- La6InPbGe [P-6]: vdW-DF-C09 (remark: doubtful: it includes the strain energy of another functional's geometry) ΔE_mix vs. P-62m La6InGe2 and P-62m La6InPb2 2.665 meV atom⁻¹